Task: estimate the r2SCAN result for Y3Fe2Ru4 (P-1).
Answer: E_form -0.25 eV/atom